compound & space group & case & theory & conduction band minimum below the vacuum level [eV] \\
\hline
ordered InP$_{0.6}$As$_{0.4}$(100) & I$\bar{4}$m2, #119 & 8.6 Å thick film & PBE & 4.08 \\